Computed values

Calculations on CsK2Br3 (space group Immm) (at 4 GPa) with GGA-PBEsol (remark: without LO-TO splitting) yield a highest zone-center phonon of 166 cm-1.

With r2SCAN+D3(BJ), we obtain for V3Te2 (space group I4/mmm) a volume of 19 Å³/atom.

Calculations on barium platinum selenide (Ba2PtSe) (space group P4/mmm) with MS2 yield a calculated band gap of 1.3 eV.

With GGA-PBEsol, we obtain for NaPCO (space group R-3) an elastic Debye temperature of 299.8 K.

Calculations on intermetallic MgMn4Sn (space group F-43m) with N12 yield a density of states within about 0.4 eV of the Fermi level of 1.442 states/eV per atom.

With HSE, we obtain for PbAl2HfSe6 (space group R-3) a volume of 27 Å³/atom.

Calculations on ScAl2CNO (space group R-3m) with HSE yield a formation energy of -1.7 eV/atom.

Calculations on intermetallic HfCo2Au (space group P4/mmm) with BLYP yield a formation energy of -0.2 eV/atom.

In experiments on BaCO3 (witherite, Pnma), the formation enthalpy is -1210.9 kJ/mol (298 K). Calculations on monoclinic barium carbonate (space group P21/m) with GGA-PBEsol yield a formation energy of -2.4 eV/atom.

Calculations on ordered GaP0.4As0.6 (space group I-4m2) (on the lattice of In5P2As3) with r²SCAN (remark: without LO-TO splitting) yield a highest zone-center phonon of 280 cm-1.

Calculations on intermetallic HfV3 (space group Fm-3m) with r²SCAN (remark: without LO-TO splitting) yield a highest zone-center phonon of 233 cm-1.

With r2SCAN+D3(BJ), we obtain for beryllium mercury zinc sulfide (BeHgZn2S4) (space group I-42m) (remark: without LO-TO splitting) a highest zone-center phonon of 548 cm-1.

With HSE, we obtain for Al3NSb2 (space group I-4m2) a density of states within about 0.2 eV of the Fermi level of 0.048 states/eV per atom.

Calculations on Ba2HFI2 (space group P-4m2) with HSE (remark: doubtful: it includes the strain energy of another functional's geometry) yield a formation energy of -2.3 eV/atom.

With GGA-PBEsol, we obtain for ScAlPAs (space group Cm) a static dielectric constant of 13.

Calculations on hafnium tin platinum selenide (HfSnPtSe6) (space group R3) with HSE12s yield a calculated band gap of 1.3 eV.

With optB88-vdW, we obtain for intermetallic Mg3Sc3Au2 (space group P-62m) a volume of 21 Å³/atom.

With GGA-PBEsol, we obtain for Cs2NaRhI4Br2 (space group C2/m) (remark: without LO-TO splitting) a highest zone-center phonon of 240 cm-1.

With r2SCAN+D3(BJ), we obtain for BeO2 (space group Pa-3) a calculated smallest direct gap of 5.144 eV.

Calculations on AuRhO2 (space group P63/mmc) with M05-2X yield a calculated smallest direct gap of 5.954 eV.

Calculations on intermetallic BaAg3Ga (space group I4mm) with r²SCAN yield a density of states within about 0.2 eV of the Fermi level of 0.470 states/eV per atom, a Drude plasma energy (mean over directions) of 3.386 eV, a Drude plasma energy (in the basal plane) of 3.495 eV, a Drude plasma energy (along c) of 3.157 eV, a resistivity times mean free path, ρλ (mean over directions) of 24.89 10⁻¹⁶ Ω m² and a resistivity times mean free path, ρλ (in the basal plane) of 23.10 10⁻¹⁶ Ω m².

Calculations on intermetallic SrAgZn2Ga (space group Imm2) with WC yield a calculated band gap of 0.0 eV.

Calculations on lithium barium zirconium oxide (Li2BaZrO4) (space group I-42m) with GGA-PBEsol yield a lowest optical phonon at the zone centre (negative if imaginary) of 141.5 cm⁻¹, a mean electronic relative permittivity of 3.816, a long-wavelength refractive index (mean over directions) of 1.954 and a birefringence (extraordinary less ordinary index) of 0.048.

With HSE, we obtain for KInCl3 (space group R3) (-1% biaxial strain in the (0001) plane) a calculated band gap of 3.0 eV.

Calculations on Mg2YZn3 (space group P4/mmm) with r²SCAN yield a volume of 19 Å³/atom.

Calculations on SrZnC2O6 (space group R-3) (+0.75% biaxial strain in the (10-10) plane) with HSE yield a calculated band gap of 6.0 eV.

With TASK, we obtain for AlBN2 (space group Pc) (+0.5% uniaxial strain along [001]) a calculated band gap of 4.0 eV.

With HSE, we obtain for intermetallic CoPd3 (space group P4/mmm) (+2% biaxial strain in the (001) plane) a lowest optical phonon at the zone centre (negative if imaginary) of 109.2 cm⁻¹.

Calculations on strontium tungsten oxide (Sr3W2O9) (space group R-3m) with GGA-PBEsol (remark: doubtful) yield a hole mass (harmonic mean over directions) of 1.426 m_e.

Calculations on SrAg2Al2 (space group I4/mmm) with PBEsol+D3 (remark: doubtful: it includes the strain energy of another functional's geometry) yield a formation energy of -0.3 eV/atom.

With GGA-PBEsol, we obtain for Ta2Nb4MoW5 (space group Cm) a density of states within about 0.4 eV of the Fermi level of 0.730 states/eV per atom, a highest zone-centre vibration of the computed cell of 271.3 cm⁻¹ and an energy of mixing from TaNb2Mo3 and TaNb2W3 in the P2/m structure of -0.394 meV/atom.

Experimentally, Cu2ZnSnSe4 (I-4) at ambient pressure has a thermal conductivity of 3.2 W/(m K). With GGA-PBEsol, we obtain for kesterite copper zinc tin selenide (at 4.5 GPa) a lowest optical phonon at the zone centre (negative if imaginary) of 48.90 cm⁻¹, a mean lattice thermal conductivity at 300 K of 6.443 W/(m K), a lattice thermal conductivity across the c axis at 300 K of 6.400 W/(m K), a lattice thermal conductivity along the c axis at 300 K of 6.530 W/(m K) and a mean lattice thermal conductivity at 300 K with a single isotope of each element of 6.564 W/(m K).